DFT results

HSE06 run on tetragonal Ba₂Cs₂AsSb [P4mm] finished: theoretical band gap = 1.44 eV
SevenNet-0 (machine-learned potential) run on tetragonal NiMo₄Ta₅ [P4/mmm] finished: lowest optical phonon at the zone centre (negative if imaginary) = 34.82 cm⁻¹
MS2 run on monoclinic Al₂KCsTe₄ [C2] (remark: doubtful: it includes the strain energy of another functional's geometry) finished: energy of mixing from CsAlTe2 and KAlTe2 in the C2/c structure = 16.41 meV/atom
HISS run on (010) monoclinic Zn₂SrCs₂S₄ surface [C2/m], 8.1 Å film finished: theoretical band gap = 2.86 eV
GGA-PBEsol run on monoclinic B₄NP₂As [Cm] finished: volume = 11.0 Å³/atom
r²SCAN run on TlAcI, 2D sheet finished: electron affinity = 3.32 eV
MACE-MPA-0 (machine-learned potential) run on monoclinic TiHfSc₃N₄ [C2/m] finished: bulk modulus = 160 GPa
HSE03 run on tetragonal AlMnV₄ [P4/mmm] finished: density of states within about 0.4 eV of the Fermi level = 0.856 states/eV per atom
HSE06 run on monoclinic Pd₅CoFe₄Ni₄ [Pm] (remark: doubtful: it includes the strain energy of another functional's geometry) finished: formation energy = -0.13 eV/atom
HSE06 run on triclinic SnPb₇S₆Se₂ [P-1], Bi_Pb (next to 5 S and 1 Se), 1 in 14 (remark: doubtful: the cells may differ in a second way, such as a distortion that only some of them made, so their differences needn't come from the stated change) finished: theoretical widest gap near the Fermi level = 0.613 eV, theoretical gap between filled and empty levels = 0.000 eV
HSE06 run on monoclinic Bi₆Y₅La [C2/m], Ge_Bi (site 2 of 2), 1 in 18 finished: substitution energy = 0.86 eV
HSE06 run on (110) monoclinic Mo₄W₃Nb₄ surface [C2/m], 8.9 Å film finished: theoretical band gap = 0.00 eV
r²SCAN run on (010) monoclinic Fe₂P₂O₇ surface [C2/m], 11.9 Å film finished: largest spin moment on one atom = 3.485 μB
GGA-PBEsol run on (101) tetragonal PtCoZr₄ surface [P4/mcc], 6.2 Å film finished: density of states within about 0.2 eV of the Fermi level = 1.205 states/eV per atom
vdW-DF2 run on orthorhombic SnLiBr₃ [Cmc2₁], 2D sheet, 1 layer finished: hole mass (harmonic mean over directions) = 1.233 m_e
r²SCAN run on Y4Al2O [I4/mmm], (100) surface, 11.4 Å film finished: work function = 3.05 eV
PBEsol+D3(BJ) run on tetragonal Ga₂Mg₆Sr [P4/mmm], Al_Mg (site 1 of 3), 1 in 24 (remark: doubtful: it includes the strain energy of another functional's geometry) finished: substitution energy = 0.03 eV
r²SCAN run on tetragonal BiTi₂Hf₂Sb [I4mm], In_Sb, 1 in 5 finished: lattice constant a = 3.975 Å, lattice constant c = 15.76 Å, mean distance from the doped site to its 9 nearest neighbours = 2.875 Å, change in volume per atom = 0.106 %
r²SCAN run on trigonal Al₆CuAgNi₂ [P3m1] finished: lattice constant a = 4.124 Å, lattice constant c = 10.00 Å, density = 5.082 g/cm³, mean distance to the nearest neighbour = 2.413 Å, shortest distance between two atoms = 2.348 Å
r²SCAN run on Mg4Ga2N [I41/amd], neutral N interstitial, 28-atom cell, from the pure elements finished: formation energy = -0.44 eV
r²SCAN run on (11-20) hexagonal Ru₅Mo₃ surface [P-6m2], 6.8 Å film finished: theoretical band gap = 0.00 eV
PET-OMat-S (machine-learned potential) run on monoclinic SnGe₃Si₆ [Cm], neutral V_Si (site 5 of 6), 30-atom cell, from the pure elements finished: formation energy = 2.08 eV
HSE06 run on Rb2Cu2HfTe4 [C2/m] (remark: doubtful: it includes the strain energy of another functional's geometry) finished: formation energy = -0.86 eV/atom
GGA-PBEsol run on tetragonal Co₂BaSi₂ [I4/mmm], Ga_Si, 1 in 10 finished: density of states within about 0.4 eV of the Fermi level = 0.466 states/eV per atom
GGA-PBEsol run on ZrSe2 [Pca21] finished: volume = 22.4 Å³/atom
HSE06 run on Sn3Si4 [C2/m], neutral Sn-on-Si antisite (site 4 of 4), 42-atom cell finished: density of states within about 0.4 eV of the Fermi level = 0.011 states/eV per atom
r²SCAN run on V2MoCr [P4/mmm], (110) surface, 4.2 Å film finished: density of states within about 0.2 eV of the Fermi level = 1.287 states/eV per atom
r²SCAN run on InRuCo2C [Cmmm] finished: magnetic moment = 0.35 μB/atom
PBEsol+DMFT run on Mn5Co6Si [Immm] finished: theoretical band gap = 0.00 eV
GGA-PBEsol run on YWN3 [Ama2] finished: formation energy = -1.07 eV/atom
r²SCAN run on (010) orthorhombic WV₂TiN₂ surface [Imm2], 4.2 Å film finished: density of states within about 0.2 eV of the Fermi level = 0.477 states/eV per atom
optB88-vdW run on beta-TaLi₃O₄, Ge_Ta, 1 in 4 finished: net spin moment of the cell = 0.999 μB, largest spin moment on one atom = 0.386 μB